First-principles data

Formula; Symmetry; Case; Functional; Remark; Surface energy [J/m2]
PbSn3O8; Immm; (110) surface; r²SCAN+rVV10; -; 1.5
tetragonal Al1 Pt4 Ti1 Zn2(0 0 1); P4/mmm, tetragonal; -; PBEsol; -; 1.8
ScMnPd2; P4/mmm; (211) surface; r2SCAN; -; 1.5
Sm2Au9Al3; C2/c; (110) surface; r2SCAN; -; 1.0
orthorhombic Al1 Ga1 Si1 Y1(1 3 0); Cmcm, orthorhombic; -; r2SCAN; -; 0.9
monoclinic Li1 O8 Sb3(0 1 0); P2_1/c, monoclinic; -; r2SCAN; -; 1.5
triclinic Bi2 Mn1 O6 Ti1(0 2 -1); P1, triclinic; -; r²SCAN+U; perhaps lowered by a distortion; 0.7
trigonal Co1 Mn2 O6 Rb1(0001); P-31m, trigonal; -; r²SCAN+U; -; 0.4